Simulation summary

formula; space group; system; functional; result
TeO2; C2/c; sheared by +3% between the [100] and [010] axes; HSE06+D3; "average nearest-neighbour interatomic distance 1.904 Å; shortest O–neighbor distance in the first coordination shell 1.902 Å; largest O–ligand distance in the first coordination shell 2.078 Å"
TiTa2; P63/mmc; -; PBEsol; electronic DOS in a window of about ±0.4 eV centered on the Fermi energy 1.550 states/eV per atom